First-principles data

crystal  case  functional  remark  core-level O 1s binding-energy shift (relative to its element's mean in the defect-free film) [eV]
amorphous InGaZnO4 of low density (5.53 g/cm³)  O atom (neighbours Ga at 1.89 Å (which has 4 O), Ga at 1.90 Å (4 O), Ga at 1.97 Å (4 O); 3.83 Å from the defect) at an O vacancy (charge +2; the missing O was bonded to 2 In and 1 Ga; nearest metals In at 2.5 Å, Ga at 3.0 Å, In at 3.0 Å, Zn at 3.1 Å and In at 3.3 Å)  HSE06 ΔSCF on r2SCAN geometries  not checked against measurements; a learned potential made the glass; without the cell's charged background, about 0.2 eV higher per unit of positive charge  0.64